Simulation summary

1. otherwise H-terminated Si(110), reaction H2S(g) → SH* + H* (dissociative adsorption) at two bonded surface atoms (bare Si and bare Si), 1.25 nm² cell: transition-state theory on HSE06-D3(BJ)//r²SCAN+rVV10 with a CCSD(T) cluster correction (remark: r2SCAN+rVV10 missed its lab check on barriers) log10 k (s⁻¹) for barrier crossing from the adsorbed state, 1000 °C 11.8